crystal & symmetry & case & method & remark & d$_{NN}$(Nb) at the dislocation core, q = +1 [Å] & q_Löwdin(Nb) at the dislocation core, defect charge q = +1 [e] & distance of the lowest-energy site from the dislocation core centre, charge state +1 [Å] & excess Voronoi volume, in the undecorated dislocation core, of the lowest-energy site for defect charge +1 [%] \\
\hline
cubic SiC & F$\bar{4}$3m, cubic & niobium on the silicon sublattice at the Si-core Lomer dislocation, Burgers vector 1/2⟨110⟩, line along ⟨110⟩, glide plane (001), core structure: 5/7 ring, one defect per 12.3 Å of line & r²SCAN & the crystal between the cell's cores is strongly sheared & 2.04 & 1.23 & 1.8 & 14.5 \\